Calculations on 180° domain wall on (100) in ferroelectric orthorhombic Pca2_1 Hf0.5Zr0.5O2 with Sc substituted for Hf at the wall (with the tetragonal pattern reversed and the polar layers in register, cations ordered in planes that alternate along c, charge -1, defect at (0, 0, 0) of the non-polar parent's cell, one defect per 51 Å² of wall) with r2SCAN on r2SCAN+rVV10 geometries (remark: not checked against measurements; uncorrected for its images' field, which can attract the wall) yield a binding energy to the wall (positive if they attract) of 0.060 eV and a size of its energy difference between the two domains of 0.005 eV.

Calculations on 180° domain wall on (010) in ferroelectric orthorhombic Pca2_1 ZrO2 with Y substituted for Zr at the wall (same tetragonal distortion in both domains, no polar-layer offset, q = -1, defect at nonpolar parent coordinates (0, 0, 0), 54 Å² of DW per defect) with r2SCAN on r2SCAN+rVV10 geometries (remark: not checked against measurements; uncorrected for its images' field, which can attract the wall) yield a binding energy to the wall (positive if they attract) of 0.132 eV and a size of its energy difference between the two domains of 0.002 eV.

Calculations on polar orthorhombic Pca2₁ Hf0.5Zr0.5O2 with an O vacancy at the 180° domain wall on (010) (tetragonal pattern preserved, polar layers aligned, layered cation ordering along c, charge state +2, defect at (0.25, 0.75, 0.25) in the nonpolar parent cell, 3-fold coordinated O site, one defect per 53 Å² of wall area) with HSE06 on r2SCAN+rVV10 geometries (remark: not checked against measurements; the wall slides freely from some places; the wall is held partway through a step, so it depends on the defects' spacing; uncorrected for its images' field, which can attract the wall) yield a binding energy to the wall (positive if they attract) of 0.491 eV.

Calculations on Hf on the Ti site at the 180° ferroelectric domain wall on the (100) plane in tetragonal BaTiO3 (epitaxially strained to SrTiO3 (a and b fixed), charge state q = 0, defect at fractional coordinates (0.5, 0.5, 0.5) of the non-polar parent cell, one defect per 65 Å² of wall) with HSE06 on r2SCAN+rVV10 geometries (remark: not checked against measurements) yield a binding energy to the wall (positive if they attract) of 0.027 eV and a size of its energy difference between the two domains of 0.000 eV.